At the r2SCAN-D4/SMD//B3LYP-D4 level, the aqueous reaction HF + Si(OH)(GeH3)3 → SiF(OH)(GeH3)2 + GeH4 (undissociated molecules at 1 mol/L in pure water, no explicit solvent) (remark: checked against only a few measurements; the continuum hydrates HF too weakly) shows a ΔG$_{rxn}$ at 25 °C of -116.3 kJ/mol.
According to ωB97M-V/SMD//B3LYP-D4, H$_{2}$O + Si(OH)$_{3}$(OSi(OH)$_{3}$) → 2 Si(OH)$_{4}$ (aqueous) (1 mol dm⁻³ in pure water, undissociated forms, no explicit solvent) (remark: checked against only a few measurements) has a ΔG$_{rxn}$ at 25 °C of 0.0 kJ/mol and an electronic energy difference ΔE$_{el}$ (products minus reactants) of 18.4 kJ/mol.